First-principles data

With PBEsol, we obtain for Pt4Bi7Sb (R3) a density of states within about 0.4 eV of the Fermi energy of 0.346 states/eV per atom.
Calculations on Si8Ge7C (F-43m) (+2% biaxial strain in the (001) plane) with r2SCAN yield a density of states within about 0.4 eV of the Fermi energy of 0.072 states/eV per atom.
With PBEsol, we obtain for WCu5 (P6322) (remark: doubtful: the average over energy may be far from the value at the Fermi level itself, and can even change the other way) a density of states within about 0.4 eV of the Fermi energy of 0.661 states/eV per atom.
Calculations on Ta3WS7Se (P3m1) with LDA+SOC (remark: doubtful) yield a density of states within about 0.4 eV of the Fermi energy of 0.478 states/eV per atom.